Relaxed structures from a DFT study of Ar at the Σ3 (111)[1-10] symmetric tilt grain boundary in bcc Mo

They can include metastable forms and reference structures, such as a clean host or a free molecule. Learned potentials proposed many of the starting structures, and made any amorphous part.

A periodic cell (1 Ar and 119 Mo atoms), relaxed in r2SCAN with the first 20 atoms held:
120
Lattice="8.9117 0 0 4.4559 7.7178 0 0 0 27.8113" pbc="T T T"
Mo 3.343 1.931 0.007
Mo 7.799 1.931 0.007
Mo 5.571 5.79 0.007
Mo 10.027 5.79 0.007
Mo 1.059 0.777 1.217
Mo 5.514 0.777 1.217
Mo 3.287 4.636 1.217
Mo 7.742 4.636 1.217
Mo 5.517 3.34 1.918
Mo 9.973 3.34 1.918
Mo 7.745 7.199 1.918
Mo 12.201 7.199 1.918
Mo 5.622 3.091 25.906
Mo 10.078 3.091 25.906
Mo 7.85 6.95 25.906
Mo 12.306 6.95 25.906
Mo 1.17 0.511 26.603
Mo 5.626 0.511 26.603
Mo 3.398 4.37 26.603
Mo 7.854 4.37 26.603
Mo 9.971 5.918 2.85
Mo 3.287 2.059 2.851
Mo 7.742 2.059 2.851
Mo 5.515 5.918 2.851
Mo 1.065 0.761 3.787
Mo 5.52 0.761 3.788
Mo 3.292 4.621 3.787
Mo 7.749 4.62 3.787
Mo 5.518 3.338 4.668
Mo 9.973 3.338 4.667
Mo 7.747 7.196 4.668
Mo 12.201 7.197 4.668
Mo 3.291 2.046 5.573
Mo 7.746 2.046 5.573
Mo 5.519 5.904 5.573
Mo 9.975 5.903 5.575
Mo 1.064 0.755 6.49
Mo 5.52 0.755 6.49
Mo 3.292 4.615 6.49
Mo 7.749 4.615 6.49
Mo 5.522 3.326 7.398
Mo 9.978 3.325 7.402
Mo 7.749 7.186 7.399
Mo 12.207 7.186 7.4
Mo 3.293 2.038 8.313
Mo 7.753 2.038 8.314
Mo 5.522 5.898 8.313
Mo 9.979 5.895 8.315
Mo 1.067 0.747 9.227
Mo 5.523 0.741 9.22
Mo 3.291 4.609 9.222
Mo 7.755 4.608 9.221
Mo 5.526 3.311 10.083
Mo 9.983 3.314 10.114
Mo 7.756 7.169 10.103
Mo 12.209 7.169 10.108
Mo 3.29 2.024 11.037
Mo 7.762 2.024 11.038
Mo 5.526 5.892 11.037
Mo 9.984 5.881 11.059
Mo 1.075 0.728 11.921
Mo 5.53 0.726 11.929
Mo 3.3 4.591 11.939
Mo 7.76 4.59 11.936
Mo 5.527 3.304 12.662
Mo 9.984 3.312 12.743
Mo 7.778 7.153 12.702
Mo 12.197 7.156 12.72
Mo 3.429 1.981 13.871
Mo 7.708 1.983 13.868
Mo 5.57 5.687 13.876
Mo 10.022 5.794 13.898
Mo 5.607 3.138 15.099
Ar 1.146 0.57 15.212
Mo 10.063 3.096 15.193
Mo 7.813 7.01 15.176
Mo 12.317 7.014 15.184
Mo 5.61 0.558 15.831
Mo 3.374 4.424 15.832
Mo 7.843 4.423 15.831
Mo 10.07 5.693 16.723
Mo 3.455 1.877 16.807
Mo 7.77 1.877 16.806
Mo 5.613 5.617 16.808
Mo 5.614 3.123 17.703
Mo 10.07 3.109 17.734
Mo 7.838 6.983 17.731
Mo 12.306 6.985 17.733
Mo 1.161 0.54 18.621
Mo 5.617 0.521 18.612
Mo 3.371 4.412 18.614
Mo 7.863 4.412 18.613
Mo 3.398 1.83 19.504
Mo 7.838 1.83 19.506
Mo 5.618 5.678 19.504
Mo 10.074 5.684 19.491
Mo 5.619 3.107 20.415
Mo 10.075 3.108 20.43
Mo 7.849 6.964 20.431
Mo 12.301 6.965 20.431
Mo 1.165 0.529 21.3
Mo 5.62 0.526 21.328
Mo 3.39 4.39 21.328
Mo 7.852 4.39 21.328
Mo 3.397 1.81 22.243
Mo 7.848 1.81 22.243
Mo 5.622 5.667 22.244
Mo 10.078 5.667 22.246
Mo 5.623 3.092 23.146
Mo 10.079 3.087 23.146
Mo 7.846 6.955 23.145
Mo 12.312 6.955 23.145
Mo 1.166 0.525 24.04
Mo 5.622 0.523 24.038
Mo 3.393 4.384 24.038
Mo 7.851 4.383 24.038
Mo 3.399 1.798 24.969
Mo 7.852 1.798 24.969
Mo 5.626 5.655 24.967
Mo 10.082 5.656 24.963

A periodic cell (1 Ar and 119 Mo atoms), relaxed in r2SCAN with the first 20 atoms held:
120
Lattice="8.9117 0 0 4.4559 7.7178 0 0 0 27.8113" pbc="T T T"
Mo 3.343 1.931 0.007
Mo 7.799 1.931 0.007
Mo 5.571 5.79 0.007
Mo 10.027 5.79 0.007
Mo 1.059 0.777 1.217
Mo 5.514 0.777 1.217
Mo 3.287 4.636 1.217
Mo 7.742 4.636 1.217
Mo 5.517 3.34 1.918
Mo 9.973 3.34 1.918
Mo 7.745 7.199 1.918
Mo 12.201 7.199 1.918
Mo 5.622 3.091 25.906
Mo 10.078 3.091 25.906
Mo 7.85 6.95 25.906
Mo 12.306 6.95 25.906
Mo 1.17 0.511 26.603
Mo 5.626 0.511 26.603
Mo 3.398 4.37 26.603
Mo 7.854 4.37 26.603
Mo 3.288 2.061 2.854
Mo 7.741 2.06 2.854
Mo 5.515 5.917 2.854
Mo 9.97 5.919 2.86
Mo 1.064 0.763 3.783
Mo 5.52 0.761 3.785
Mo 3.291 4.622 3.785
Mo 7.749 4.623 3.785
Mo 5.518 3.34 4.677
Mo 9.974 3.334 4.677
Mo 7.74 7.203 4.678
Mo 12.208 7.202 4.678
Mo 3.293 2.05 5.579
Mo 7.744 2.05 5.578
Mo 5.519 5.906 5.579
Mo 9.975 5.907 5.576
Mo 1.064 0.761 6.522
Mo 5.521 0.757 6.494
Mo 3.289 4.621 6.494
Mo 7.752 4.62 6.494
Mo 5.522 3.331 7.407
Mo 9.979 3.333 7.392
Mo 7.751 7.188 7.392
Mo 12.205 7.188 7.392
Mo 3.303 2.047 8.318
Mo 7.744 2.047 8.319
Mo 5.524 5.892 8.317
Mo 9.979 5.902 8.331
Mo 5.524 0.73 9.209
Mo 1.069 0.751 9.203
Mo 3.278 4.621 9.212
Mo 7.771 4.621 9.21
Mo 5.527 3.317 10.12
Mo 9.983 3.313 10.092
Mo 7.743 7.182 10.088
Mo 12.221 7.181 10.089
Mo 3.369 2.071 11.015
Mo 7.688 2.07 11.012
Mo 5.529 5.808 11.022
Mo 9.983 5.891 11.102
Mo 5.532 0.722 11.988
Mo 3.302 4.595 11.996
Mo 7.765 4.597 11.994
Ar 1.08 0.72 12.613
Mo 9.99 3.273 12.645
Mo 7.728 7.182 12.633
Mo 12.249 7.18 12.634
Mo 5.534 3.298 12.722
Mo 7.708 1.983 13.949
Mo 10.024 5.78 13.931
Mo 3.427 1.981 13.954
Mo 5.569 5.685 13.959
Mo 10.066 3.148 15.122
Mo 7.843 6.975 15.082
Mo 12.279 6.97 15.093
Mo 5.606 3.12 15.159
Mo 5.607 0.549 15.883
Mo 1.15 0.554 15.902
Mo 3.375 4.413 15.893
Mo 7.837 4.411 15.888
Mo 3.376 1.825 16.786
Mo 7.845 1.825 16.785
Mo 5.611 5.697 16.784
Mo 10.065 5.694 16.764
Mo 5.611 3.116 17.739
Mo 10.066 3.119 17.72
Mo 7.84 6.975 17.71
Mo 12.293 6.976 17.713
Mo 1.158 0.535 18.596
Mo 5.614 0.532 18.6
Mo 3.382 4.398 18.603
Mo 7.846 4.399 18.602
Mo 3.386 1.82 19.509
Mo 7.844 1.821 19.509
Mo 5.616 5.682 19.508
Mo 10.071 5.68 19.508
Mo 5.617 3.102 20.424
Mo 10.073 3.102 20.423
Mo 7.843 6.963 20.421
Mo 12.301 6.963 20.421
Mo 1.163 0.525 21.332
Mo 5.618 0.525 21.331
Mo 3.391 4.386 21.332
Mo 7.846 4.386 21.332
Mo 3.393 1.805 22.249
Mo 7.848 1.806 22.249
Mo 5.62 5.664 22.249
Mo 10.076 5.665 22.247
Mo 5.622 3.09 23.155
Mo 10.078 3.091 23.155
Mo 7.85 6.949 23.155
Mo 12.305 6.949 23.155
Mo 1.164 0.523 24.036
Mo 5.621 0.523 24.036
Mo 3.392 4.383 24.035
Mo 7.849 4.382 24.035
Mo 3.397 1.797 24.971
Mo 7.853 1.797 24.971
Mo 5.625 5.656 24.971
Mo 10.081 5.656 24.972

A periodic cell (1 Ar and 119 Mo atoms), relaxed in r2SCAN with the first 20 atoms held:
120
Lattice="8.9117 0 0 4.4559 7.7178 0 0 0 27.8113" pbc="T T T"
Mo 3.343 1.931 0.007
Mo 7.799 1.931 0.007
Mo 5.571 5.79 0.007
Mo 10.027 5.79 0.007
Mo 1.059 0.777 1.217
Mo 5.514 0.777 1.217
Mo 3.287 4.636 1.217
Mo 7.742 4.636 1.217
Mo 5.517 3.34 1.918
Mo 9.973 3.34 1.918
Mo 7.745 7.199 1.918
Mo 12.201 7.199 1.918
Mo 5.622 3.091 25.906
Mo 10.078 3.091 25.906
Mo 7.85 6.95 25.906
Mo 12.306 6.95 25.906
Mo 1.17 0.511 26.603
Mo 5.626 0.511 26.603
Mo 3.398 4.37 26.603
Mo 7.854 4.37 26.603
Mo 7.74 2.063 2.849
Mo 3.284 2.064 2.853
Mo 5.512 5.924 2.851
Mo 9.969 5.924 2.85
Mo 1.059 0.772 3.78
Mo 5.516 0.772 3.779
Mo 3.288 4.634 3.78
Mo 7.743 4.633 3.781
Mo 5.515 3.353 4.663
Mo 9.966 3.353 4.663
Mo 7.74 7.209 4.664
Mo 12.196 7.212 4.666
Mo 3.283 2.066 5.559
Mo 7.739 2.064 5.564
Mo 5.509 5.923 5.564
Mo 9.968 5.923 5.564
Mo 1.064 0.783 6.482
Mo 5.502 0.783 6.482
Mo 3.284 4.628 6.482
Mo 7.739 4.637 6.483
Mo 5.513 3.355 7.387
Mo 9.964 3.355 7.389
Mo 7.738 7.211 7.381
Mo 12.194 7.212 7.39
Mo 3.281 2.07 8.319
Mo 7.739 2.065 8.29
Mo 5.508 5.929 8.294
Mo 9.968 5.927 8.292
Mo 1.05 0.781 9.2
Mo 5.51 0.781 9.2
Mo 3.281 4.646 9.2
Mo 7.736 4.642 9.207
Mo 5.529 3.359 10.089
Mo 9.948 3.359 10.093
Mo 7.739 7.188 10.091
Mo 12.196 7.202 10.087
Mo 3.274 2.083 10.986
Mo 7.737 2.05 11
Mo 5.491 5.939 11.014
Mo 9.982 5.936 11.01
Mo 1.028 0.773 11.908
Mo 5.538 0.768 11.899
Mo 3.278 4.658 11.921
Mo 7.739 4.636 12.004
Mo 5.592 3.38 12.648
Mo 7.742 7.17 12.619
Mo 9.866 3.391 12.682
Mo 12.195 7.202 12.69
Ar 3.365 1.934 13.913
Mo 7.796 1.866 13.894
Mo 5.515 5.819 13.928
Mo 10.081 5.821 13.912
Mo 7.849 6.828 15.134
Mo 12.311 6.943 15.13
Mo 5.685 3.129 15.182
Mo 10.054 3.109 15.202
Mo 7.858 4.366 15.814
Mo 1.158 0.487 15.911
Mo 5.647 0.489 15.904
Mo 3.405 4.397 15.925
Mo 3.411 1.774 16.838
Mo 7.861 1.77 16.806
Mo 5.616 5.659 16.821
Mo 10.103 5.66 16.814
Mo 5.647 3.092 17.734
Mo 10.067 3.092 17.731
Mo 7.856 6.919 17.728
Mo 12.311 6.946 17.735
Mo 1.173 0.502 18.623
Mo 5.636 0.501 18.622
Mo 3.403 4.364 18.624
Mo 7.86 4.36 18.615
Mo 3.404 1.791 19.503
Mo 7.859 1.791 19.529
Mo 5.628 5.654 19.531
Mo 10.089 5.654 19.529
Mo 5.632 3.078 20.437
Mo 10.084 3.078 20.44
Mo 7.858 6.934 20.433
Mo 12.315 6.936 20.432
Mo 1.182 0.511 21.339
Mo 5.622 0.511 21.34
Mo 3.401 4.354 21.34
Mo 7.858 4.365 21.339
Mo 3.402 1.788 22.262
Mo 7.857 1.788 22.258
Mo 5.629 5.649 22.258
Mo 10.086 5.65 22.258
Mo 5.631 3.079 23.159
Mo 10.083 3.079 23.158
Mo 7.857 6.934 23.159
Mo 12.313 6.936 23.156
Mo 1.169 0.513 24.043
Mo 5.628 0.512 24.043
Mo 3.398 4.373 24.043
Mo 7.855 4.371 24.041
Mo 3.4 1.792 24.969
Mo 7.856 1.791 24.972
Mo 5.627 5.652 24.973
Mo 10.085 5.651 24.972

A periodic cell (1 Ar and 119 Mo atoms), relaxed in r2SCAN with the first 20 atoms held:
120
Lattice="8.9117 0 0 4.4559 7.7178 0 0 0 27.8113" pbc="T T T"
Mo 3.343 1.931 0.007
Mo 7.799 1.931 0.007
Mo 5.571 5.79 0.007
Mo 10.027 5.79 0.007
Mo 1.059 0.777 1.217
Mo 5.514 0.777 1.217
Mo 3.287 4.636 1.217
Mo 7.742 4.636 1.217
Mo 5.517 3.34 1.918
Mo 9.973 3.34 1.918
Mo 7.745 7.199 1.918
Mo 12.201 7.199 1.918
Mo 5.622 3.091 25.906
Mo 10.078 3.091 25.906
Mo 7.85 6.95 25.906
Mo 12.306 6.95 25.906
Mo 1.17 0.511 26.603
Mo 5.626 0.511 26.603
Mo 3.398 4.37 26.603
Mo 7.854 4.37 26.603
Mo 3.274 2.066 2.85
Mo 7.732 2.065 2.848
Mo 5.502 5.927 2.852
Mo 9.959 5.925 2.853
Mo 1.042 0.775 3.788
Mo 5.499 0.773 3.785
Mo 3.27 4.635 3.787
Mo 7.728 4.635 3.784
Mo 5.492 3.353 4.662
Mo 9.943 3.355 4.666
Mo 7.717 7.214 4.669
Mo 12.172 7.216 4.667
Mo 3.262 2.071 5.573
Mo 7.703 2.075 5.576
Mo 5.483 5.92 5.575
Mo 9.937 5.928 5.575
Mo 1.019 0.785 6.489
Mo 5.476 0.784 6.495
Mo 3.248 4.642 6.483
Mo 7.704 4.642 6.495
Mo 5.466 3.359 7.423
Mo 9.924 3.355 7.395
Mo 7.694 7.221 7.394
Mo 12.155 7.223 7.394
Mo 3.231 2.075 8.302
Mo 7.685 2.078 8.316
Mo 5.46 5.937 8.3
Mo 9.915 5.936 8.315
Mo 0.994 0.793 9.224
Mo 5.457 0.788 9.234
Mo 7.686 4.647 9.23
Mo 3.212 4.659 9.206
Mo 9.889 3.335 10.09
Mo 5.45 3.359 10.108
Mo 7.681 7.216 10.096
Mo 12.146 7.247 10.088
Mo 3.217 2.04 11
Mo 9.876 5.947 11.038
Mo 5.479 5.954 11.004
Mo 7.65 2.09 11.068
Mo 3.125 4.706 11.794
Mo 1.004 0.775 11.965
Mo 5.445 0.775 11.997
Mo 7.681 4.649 11.99
Mo 9.907 3.354 12.682
Mo 7.691 7.201 12.698
Mo 12.125 7.206 12.686
Ar 4.95 3.631 13.039
Mo 10.056 5.766 13.94
Mo 3.278 1.846 13.977
Mo 7.922 1.847 13.954
Mo 5.6 5.895 13.953
Mo 5.817 2.991 15.088
Mo 10.174 3.078 15.127
Mo 7.908 6.938 15.126
Mo 12.393 6.914 15.13
Mo 5.705 0.498 15.816
Mo 7.928 4.351 15.82
Mo 1.235 0.509 15.892
Mo 3.467 4.36 15.927
Mo 3.488 1.785 16.781
Mo 7.94 1.774 16.796
Mo 5.702 5.617 16.778
Mo 10.147 5.641 16.787
Mo 5.704 3.061 17.702
Mo 10.134 3.077 17.728
Mo 7.919 6.929 17.707
Mo 12.364 6.94 17.724
Mo 1.238 0.492 18.606
Mo 5.689 0.498 18.604
Mo 3.464 4.351 18.595
Mo 7.912 4.35 18.604
Mo 3.455 1.786 19.502
Mo 7.907 1.786 19.513
Mo 5.68 5.641 19.5
Mo 10.134 5.646 19.507
Mo 5.67 3.074 20.426
Mo 10.13 3.072 20.422
Mo 7.9 6.93 20.423
Mo 12.358 6.929 20.422
Mo 1.21 0.499 21.331
Mo 5.664 0.501 21.329
Mo 3.438 4.358 21.331
Mo 7.891 4.36 21.329
Mo 3.429 1.784 22.247
Mo 7.888 1.784 22.247
Mo 5.658 5.646 22.247
Mo 10.114 5.643 22.246
Mo 5.652 3.073 23.15
Mo 10.106 3.074 23.152
Mo 7.881 6.932 23.15
Mo 12.334 6.934 23.151
Mo 1.187 0.51 24.037
Mo 5.643 0.511 24.038
Mo 3.415 4.37 24.036
Mo 7.87 4.37 24.038
Mo 3.409 1.79 24.97
Mo 7.865 1.79 24.971
Mo 5.637 5.649 24.969
Mo 10.093 5.649 24.969

A periodic cell (1 Ar and 119 Mo atoms), relaxed in r2SCAN with the first 20 atoms held:
120
Lattice="8.9117 0 0 4.4559 7.7178 0 0 0 27.8113" pbc="T T T"
Mo 3.343 1.931 0.007
Mo 7.799 1.931 0.007
Mo 5.571 5.79 0.007
Mo 10.027 5.79 0.007
Mo 1.059 0.777 1.217
Mo 5.514 0.777 1.217
Mo 3.287 4.636 1.217
Mo 7.742 4.636 1.217
Mo 5.517 3.34 1.918
Mo 9.973 3.34 1.918
Mo 7.745 7.199 1.918
Mo 12.201 7.199 1.918
Mo 5.622 3.091 25.906
Mo 10.078 3.091 25.906
Mo 7.85 6.95 25.906
Mo 12.306 6.95 25.906
Mo 1.17 0.511 26.603
Mo 5.626 0.511 26.603
Mo 3.398 4.37 26.603
Mo 7.854 4.37 26.603
Mo 3.288 2.073 2.854
Mo 7.741 2.073 2.853
Mo 5.515 5.932 2.851
Mo 9.971 5.932 2.852
Mo 1.064 0.788 3.785
Mo 5.52 0.788 3.787
Mo 3.292 4.646 3.784
Mo 7.748 4.647 3.785
Mo 5.518 3.375 4.674
Mo 9.974 3.374 4.671
Mo 7.745 7.23 4.671
Mo 12.203 7.23 4.67
Mo 3.289 2.089 5.575
Mo 7.749 2.089 5.574
Mo 5.519 5.951 5.574
Mo 9.975 5.95 5.575
Mo 1.064 0.812 6.491
Mo 5.522 0.812 6.491
Mo 3.292 4.668 6.493
Mo 7.75 4.668 6.493
Mo 5.522 3.388 7.394
Mo 9.977 3.391 7.399
Mo 7.751 7.253 7.4
Mo 12.205 7.253 7.401
Mo 3.298 2.115 8.32
Mo 7.748 2.115 8.322
Mo 5.524 5.971 8.309
Mo 9.979 5.969 8.316
Mo 1.068 0.839 9.217
Mo 5.524 0.838 9.228
Mo 3.3 4.69 9.218
Mo 7.747 4.689 9.218
Mo 5.526 3.421 10.121
Mo 9.983 3.405 10.116
Mo 12.214 7.249 10.097
Mo 7.753 7.25 10.096
Mo 3.313 2.141 11.041
Mo 7.739 2.141 11.043
Mo 5.528 6 11.026
Mo 9.982 5.979 11.035
Mo 1.077 0.825 11.933
Mo 5.531 0.831 11.893
Mo 3.306 4.701 12.006
Mo 7.755 4.701 12.004
Mo 9.985 3.391 12.695
Mo 5.526 3.551 12.737
Mo 7.772 7.282 12.695
Mo 12.206 7.284 12.692
Mo 3.24 1.915 13.854
Mo 7.903 1.908 13.873
Mo 10.024 5.829 13.882
Mo 5.564 5.938 13.869
Ar 5.6 2.454 14.775
Mo 10.063 3.049 15.123
Mo 7.838 6.89 15.138
Mo 12.286 6.89 15.135
Mo 3.374 4.317 15.823
Mo 7.846 4.313 15.826
Mo 1.155 0.474 15.853
Mo 5.616 0.338 16.029
Mo 3.353 1.755 16.82
Mo 7.871 1.758 16.819
Mo 5.612 5.569 16.754
Mo 10.069 5.568 16.783
Mo 5.614 3.028 17.712
Mo 10.069 3.032 17.726
Mo 7.809 6.884 17.732
Mo 12.33 6.884 17.733
Mo 5.617 0.44 18.616
Mo 1.16 0.453 18.599
Mo 3.387 4.319 18.59
Mo 7.845 4.32 18.593
Mo 3.389 1.749 19.52
Mo 7.846 1.75 19.521
Mo 5.618 5.605 19.506
Mo 10.073 5.608 19.505
Mo 5.618 3.039 20.399
Mo 10.075 3.04 20.427
Mo 7.842 6.903 20.427
Mo 12.307 6.902 20.427
Mo 1.164 0.474 21.332
Mo 5.619 0.476 21.339
Mo 3.391 4.336 21.326
Mo 7.849 4.336 21.327
Mo 3.4 1.77 22.247
Mo 7.843 1.77 22.246
Mo 5.621 5.614 22.245
Mo 10.077 5.623 22.246
Mo 5.623 3.061 23.16
Mo 10.079 3.059 23.153
Mo 7.849 6.915 23.155
Mo 12.309 6.916 23.155
Mo 1.165 0.498 24.034
Mo 5.622 0.497 24.035
Mo 3.392 4.359 24.038
Mo 7.85 4.358 24.038
Mo 3.397 1.782 24.972
Mo 7.854 1.782 24.972
Mo 5.626 5.643 24.974
Mo 10.081 5.642 24.971

A periodic cell (1 Ar and 120 Mo atoms), relaxed in r2SCAN with the first 20 atoms held:
121
Lattice="8.9117 0 0 4.4559 7.7178 0 0 0 27.8113" pbc="T T T"
Mo 3.343 1.931 0.007
Mo 7.799 1.931 0.007
Mo 5.571 5.79 0.007
Mo 10.027 5.79 0.007
Mo 1.059 0.777 1.217
Mo 5.514 0.777 1.217
Mo 3.287 4.636 1.217
Mo 7.742 4.636 1.217
Mo 5.517 3.34 1.918
Mo 9.973 3.34 1.918
Mo 7.745 7.199 1.918
Mo 12.201 7.199 1.918
Mo 5.622 3.091 25.906
Mo 10.078 3.091 25.906
Mo 7.85 6.95 25.906
Mo 12.306 6.95 25.906
Mo 1.17 0.511 26.603
Mo 5.626 0.511 26.603
Mo 3.398 4.37 26.603
Mo 7.854 4.37 26.603
Mo 3.288 2.058 2.839
Mo 7.744 2.058 2.837
Mo 5.516 5.917 2.837
Mo 9.972 5.917 2.839
Mo 1.067 0.761 3.772
Mo 5.521 0.76 3.77
Mo 3.294 4.62 3.771
Mo 7.75 4.621 3.771
Mo 5.521 3.337 4.645
Mo 9.975 3.335 4.645
Mo 7.747 7.193 4.643
Mo 12.206 7.195 4.643
Mo 3.295 2.045 5.545
Mo 7.751 2.043 5.54
Mo 5.521 5.903 5.544
Mo 9.98 5.902 5.545
Mo 1.074 0.755 6.459
Mo 5.52 0.754 6.452
Mo 3.296 4.61 6.458
Mo 7.754 4.614 6.454
Mo 5.531 3.323 7.358
Mo 9.981 3.32 7.36
Mo 7.756 7.183 7.359
Mo 12.212 7.186 7.363
Mo 3.301 2.035 8.28
Mo 7.761 2.034 8.257
Mo 5.531 5.894 8.262
Mo 9.984 5.894 8.267
Mo 1.087 0.738 9.184
Mo 5.527 0.743 9.161
Mo 3.302 4.603 9.15
Mo 7.757 4.6 9.168
Mo 5.539 3.316 10.038
Mo 12.228 7.177 10.036
Mo 9.981 3.313 10.052
Mo 7.755 7.163 10.051
Mo 3.293 2.025 10.998
Mo 7.784 1.99 10.953
Mo 5.532 5.88 10.972
Mo 9.982 5.868 10.977
Mo 5.62 0.694 11.792
Mo 3.304 4.637 11.804
Mo 1.066 0.726 11.935
Mo 7.755 4.569 11.929
Mo 5.635 3.318 12.62
Mo 7.674 7 12.602
Mo 9.896 3.281 12.651
Mo 12.225 7.15 12.665
Ar 4.414 0.907 13.937
Mo 7.755 1.891 13.913
Mo 3.262 2.998 13.872
Mo 10.158 5.648 13.93
Mo 5.428 5.741 13.92
Mo 9.964 3.131 15.179
Mo 5.676 3.197 15.203
Mo 7.753 6.819 15.2
Mo 12.275 7.008 15.155
Mo 1.134 0.557 15.889
Mo 7.814 4.407 15.901
Mo 5.679 0.521 16.018
Mo 3.37 4.469 16.027
Mo 3.359 1.843 16.828
Mo 7.85 1.815 16.865
Mo 5.603 5.714 16.855
Mo 10.058 5.689 16.858
Mo 5.611 3.131 17.784
Mo 10.053 3.129 17.774
Mo 7.83 6.979 17.771
Mo 12.3 6.998 17.787
Mo 1.165 0.545 18.64
Mo 5.605 0.546 18.66
Mo 3.385 4.407 18.677
Mo 7.836 4.403 18.656
Mo 3.384 1.831 19.541
Mo 7.842 1.832 19.566
Mo 5.613 5.691 19.56
Mo 10.067 5.692 19.558
Mo 5.619 3.109 20.465
Mo 10.069 3.108 20.463
Mo 7.843 6.969 20.462
Mo 12.3 6.974 20.46
Mo 1.165 0.535 21.363
Mo 5.612 0.535 21.371
Mo 3.388 4.39 21.364
Mo 7.845 4.394 21.37
Mo 3.392 1.812 22.277
Mo 7.848 1.811 22.281
Mo 5.618 5.672 22.279
Mo 10.077 5.67 22.278
Mo 5.622 3.096 23.179
Mo 10.075 3.094 23.178
Mo 7.848 6.953 23.18
Mo 12.306 6.953 23.18
Mo 1.165 0.525 24.052
Mo 5.621 0.525 24.052
Mo 3.392 4.384 24.053
Mo 7.848 4.386 24.051
Mo 3.396 1.799 24.984
Mo 7.852 1.798 24.985
Mo 5.624 5.658 24.986
Mo 10.081 5.657 24.984

A slab (1 Ar and 120 Mo atoms), relaxed in r2SCAN with the first 20 atoms held:
121
Lattice="8.9117 0 0 4.4559 7.7178 0 0 0 39.11" pbc="T T F"
Mo 5.629 3.098 18.113
Mo 10.085 3.098 18.113
Mo 7.857 6.957 18.113
Mo 12.313 6.957 18.113
Mo 1.177 0.522 18.783
Mo 5.633 0.522 18.783
Mo 3.405 4.381 18.783
Mo 7.861 4.381 18.783
Mo 3.335 1.945 20.019
Mo 7.791 1.945 20.019
Mo 5.563 5.804 20.019
Mo 10.019 5.804 20.019
Mo 1.04 0.786 21.205
Mo 5.496 0.786 21.205
Mo 3.268 4.644 21.205
Mo 7.724 4.644 21.205
Mo 5.498 3.351 21.928
Mo 9.954 3.351 21.928
Mo 7.726 7.21 21.928
Mo 12.182 7.21 21.928
Mo 3.404 1.798 6.502
Mo 7.86 1.798 6.502
Mo 5.632 5.657 6.502
Mo 10.088 5.657 6.502
Mo 5.633 3.089 7.222
Mo 10.088 3.089 7.222
Mo 7.861 6.947 7.222
Mo 12.316 6.947 7.222
Mo 1.177 0.515 7.932
Mo 5.633 0.515 7.932
Mo 3.405 4.373 7.932
Mo 7.861 4.373 7.932
Mo 3.405 1.803 8.953
Mo 7.861 1.803 8.953
Mo 5.633 5.662 8.953
Mo 10.089 5.662 8.953
Mo 5.633 3.088 9.841
Mo 10.089 3.088 9.841
Mo 7.861 6.947 9.841
Mo 12.317 6.947 9.841
Mo 1.177 0.518 10.788
Mo 5.633 0.518 10.788
Mo 3.405 4.376 10.788
Mo 7.861 4.376 10.788
Mo 3.405 1.805 11.69
Mo 7.861 1.805 11.69
Mo 5.633 5.664 11.69
Mo 10.089 5.664 11.69
Mo 5.634 3.088 12.614
Mo 10.089 3.088 12.614
Mo 7.862 6.947 12.614
Mo 12.317 6.947 12.614
Mo 1.178 0.516 13.51
Mo 5.634 0.516 13.51
Mo 3.406 4.374 13.51
Mo 7.862 4.374 13.51
Mo 3.406 1.8 14.419
Mo 7.862 1.8 14.419
Mo 5.634 5.659 14.419
Mo 10.09 5.659 14.419
Mo 5.635 3.089 15.32
Mo 10.091 3.089 15.32
Mo 7.863 6.948 15.319
Mo 12.319 6.948 15.32
Mo 1.176 0.524 16.22
Mo 5.631 0.524 16.22
Mo 3.403 4.383 16.22
Mo 7.859 4.383 16.22
Mo 3.407 1.802 17.153
Mo 7.863 1.802 17.153
Mo 5.635 5.66 17.153
Mo 10.091 5.66 17.153
Mo 3.266 2.073 22.865
Mo 7.722 2.073 22.866
Mo 5.494 5.932 22.865
Mo 9.95 5.932 22.865
Mo 1.042 0.782 23.8
Mo 5.498 0.782 23.8
Mo 3.27 4.641 23.8
Mo 7.726 4.641 23.8
Mo 5.494 3.359 24.684
Mo 9.95 3.359 24.684
Mo 7.722 7.218 24.683
Mo 12.178 7.217 24.684
Mo 3.266 2.07 25.587
Mo 7.722 2.07 25.587
Mo 5.494 5.929 25.587
Mo 9.95 5.929 25.587
Mo 1.039 0.782 26.493
Mo 5.495 0.782 26.493
Mo 3.267 4.641 26.493
Mo 7.723 4.641 26.493
Mo 5.495 3.357 27.411
Mo 9.951 3.357 27.411
Mo 7.723 7.216 27.413
Mo 12.179 7.216 27.411
Mo 3.267 2.071 28.324
Mo 7.723 2.071 28.325
Mo 5.494 5.929 28.324
Mo 9.951 5.929 28.324
Mo 1.039 0.781 29.259
Mo 5.494 0.781 29.259
Mo 3.267 4.64 29.259
Mo 7.723 4.641 29.259
Mo 7.723 7.214 30.148
Mo 5.495 3.354 30.152
Mo 9.95 3.354 30.152
Mo 12.179 7.214 30.152
Mo 3.267 2.065 31.158
Mo 7.723 2.065 31.159
Mo 5.495 5.924 31.157
Mo 9.951 5.924 31.157
Mo 1.041 0.78 31.882
Mo 5.493 0.78 31.882
Mo 3.267 4.64 31.882
Mo 7.723 4.642 31.882
Mo 5.496 3.348 32.604
Mo 9.95 3.348 32.604
Mo 7.723 7.207 32.612
Mo 12.179 7.208 32.604
Ar 7.764 7.179 35.892
